We ran DFT-PBEsol on tetragonal intermetallic YSn3 in P4/mmm and found that its theoretical electronic band gap is 0.00 eV. We ran DFT (LDA) on PbSrPBr in R3m and found that its formation energy from the elements is -1.22 eV per atom. When rhombohedral intermetallic Mg3Y4Sn in R-3m is calculated with PET-OMAD-S (machine-learned potential), the bulk modulus B_0 is 46 GPa. When orthorhombic HfMoZr2Si4 (hafnium molybdenum zirconium silicide) in Pmmm is calculated with DFT-r2SCAN, the average volume per atom is 16.9 A^3/atom. We ran PET-OMat-S (machine-learned potential) on cubic intermetallic LiTiCoSn in F-43m (on the lattice of LiTiRhSn) and found that its G_Hill is 46.71 GPa, its aggregate Young's modulus Y (VRH) is 117.9 GPa, its stiffness matrix element C11 is 141.9 GPa, its stiffness matrix element C12 is 52.70 GPa, its stiffness matrix element C44 is 48.17 GPa and its VRH Poisson's ratio is 0.262. We ran DFT (LDA) on Sn3GeC10 in R3m and found that its formation energy from the elements is 1.33 eV per atom. We ran DFT-r2SCAN on tetragonal intermetallic ZrPt5Co2 in I4/mmm (spins alternating (110) planes) and found that its average volume per atom is 15.0 A^3/atom. We ran DFT-r2SCAN on tetragonal Pb4GeS5 in I4 (-2.4% biaxial strain in the (001) plane) and found that its unit-cell parameter a is 9.069 angstrom, its unit-cell edge length c is 6.008 angstrom, its mass density is 7.135 g cm⁻³, its nearest-neighbor distance averaged over all atoms is 2.726 angstrom, its min. Pb–1NN distance is 2.870 angstrom and its longest Pb bond length in the first coordination shell is 3.109 angstrom. We ran rVV10 on cubic SiH4 in I-43m (-1.6% biaxial strain in the (111) plane) and found that its E_strain is 0.334 meV/atom and its average in-plane stress (tensile positive) is -0.275 GPa. When brownmillerite-type Sr2In2O5 (-0.8% biaxial strain in the (100) plane) is calculated with DFT-PBEsol, the E_strain is 1.115 meV/atom and the average in-plane stress (tensile positive) is -1.328 GPa. We ran DFT-r2SCAN on PtNi2Ga in I-4m2 (at 5 GPa) and found that its mean density of states in a window of roughly ±0.2 eV centred on E_F is 1.214 states/eV per atom and its mean magnitude of the group velocity on the Fermi surface is 2.266 10⁵ m/s. When trigonal Rb2KNb3O9 (rubidium potassium niobium oxide) in P3m1 (at 6 GPa) is calculated with DFT-PBEsol, the theoretical minimum direct band gap is 2.238 eV.